Simulation summary

When Cu3AgSb4 (Cm) is calculated with HSE06, the theoretical energy gap is 0.00 eV.

When a 2D slab of Sn2O3 is calculated with HSE06, the CBM depth below vacuum is 3.02 eV.

When Mn incorporated on the Ir sublattice in IrCoCu2Al6 (P3m1) (1 in 4) is calculated with HSE06, the energy of substitution is 4.88 eV.

When Pt2Ag3 (R-3m) is calculated with HSE12s, the electronic DOS in a window of about ±0.2 eV centered on the Fermi energy is 0.311 states/eV per atom.

When Fe2Pt5Ni3 (C2/m) is calculated with PBEsol, the ΔHf is -0.18 eV per atom.

When a neutral Ba-site vacancy in Ba2SnBiO6 (Fm-3m) (40-atom cell, from the pure elements) is calculated with PBEsol, the formation enthalpy is 6.47 eV.

When a 2D slab of ordered In0.5Ga0.5S (Cm) (3 layers) is calculated with rev-vdW-DF2 (remark: doubtful), the CBM depth below vacuum is 4.16 eV.

We ran HISS+SOC on SrCa8Bi6 (R-3) and found that its theoretical lowest direct bandgap is 0.875 eV and its hole effective mass (harmonic mean over directions) is 0.178 mₑ.

When Mg3Y4Sn (R-3m) is calculated with r²SCAN, the electronic DOS in a window of about ±0.4 eV centered on the Fermi energy is 0.711 states/eV per atom.

When a neutral S-site vacancy (4-fold site) in NaCdSbS3 (C2/c) (24-atom cell, from the pure elements) is calculated with optB88-vdW (remark: doubtful: it includes the strain energy of another functional's geometry), the formation enthalpy is 2.02 eV.

We ran optB88-vdW on Ta3Sn (Pm-3n) and found that its electronic DOS in a window of about ±0.4 eV centered on the Fermi energy is 1.037 states/eV per atom.

When the (1 0 0) surface plane of Al3B2As5 (Imm2) (7.4 Å film) is calculated with PBEsol+D3, the ionization energy is 5.08 eV.

We ran HSE06 on neutral antisite Pt on the S sublattice (site 1 of 4) in a sheet of SnPt3S8 (36-atom cell) and found that its theoretical largest spacing between adjacent energy levels near the Fermi level is 2.302 eV and its theoretical gap between the highest occupied and lowest unoccupied levels is 2.302 eV.

We ran optB86b-vdW on a neutral Mo-on-Hf antisite in HfTiMoCo (F-43m) (32-atom cell) (remark: doubtful) and found that its electronic DOS in a window of about ±0.4 eV centered on the Fermi energy is 0.829 states/eV per atom.

We ran r2SCAN+SOC on Te incorporated on the Se sublattice in Sc2Se (P-3m1) (1 in 9) and found that its electronic DOS in a window of about ±0.4 eV centered on the Fermi energy is 1.078 states/eV per atom.

We ran LDA on a 2D slab of ordered MoS0.6Se1.4 (Cm) (2 layers) (remark: doubtful) and found that its ionization energy is 5.33 eV.

When a neutral O vacancy (site 1 of 5) in Ba2NiTe4O10Cl2 (P-1) (38-atom cell, from the pure elements) is calculated with r2SCAN+rVV10 (remark: doubtful: it includes the strain energy of another functional's geometry), the formation enthalpy is 3.03 eV.

When Sn incorporated on the Ge sublattice in Ba2Mg6Ge3 (P31m) (1 in 9) is calculated with r2SCAN+SOC (remark: doubtful: it includes the strain energy of another functional's geometry), the energy of substitution is -0.01 eV.

When a neutral Cu-on-Sb antisite in Cs4RbCuSb2 (R-3m) (32-atom cell) is calculated with r²SCAN, the net spin magnetisation per cell is 2 μB and the largest local spin magnetic moment μ_spin is 0.067 μB.

We ran Stillinger-Weber (force field) on Cd3ZnHgSeTe4 (Pm) and found that its volume per atom is 31.4 Å^3/atom.

We ran PBEsol+D3 on SrCaBi2O6 (R3) and found that its bulk modulus is 104 GPa.

We ran HSE03 on the (0 1 0) surface plane of Co2Ag3Al3 (Cm) (5.7 Å film) and found that its electronic DOS in a window of about ±0.2 eV centered on the Fermi energy is 0.257 states/eV per atom, its DOS spin polarization near EF is 0.97 % and its largest local spin magnetic moment μ_spin is 1.964 μB.

When MgCdSSe (Cm) is calculated with HSE06, the theoretical largest spacing between adjacent energy levels near the Fermi level is 2.605 eV and the theoretical gap between the highest occupied and lowest unoccupied levels is 2.605 eV.

We ran HSE06 on the (100) surface of PtGeS (Pca21) (8.8 Å film) and found that its theoretical lowest direct bandgap is 0.637 eV.